DFT results

## MgGePAs (No. 24)
r²SCAN results
mean electronic relative permittivity: 9.144
long-wavelength refractive index (mean over directions): 3.024

## Mg₂CdZnSe₄ (No. 8)
r²SCAN+D3(BJ)-ATM results
mean electronic relative permittivity: 5.186
long-wavelength refractive index (mean over directions): 2.277

## MgTiN₂ (No. 59)
PBEsol results
remark: doubtful
mean electronic relative permittivity: 10.13
long-wavelength refractive index (mean over directions): 3.183

## Ba2SrIn4O9 (R32)
PBEsol results
mean electronic relative permittivity: 4.731
long-wavelength refractive index (mean over directions): 2.175
birefringence (extraordinary less ordinary index): 0.046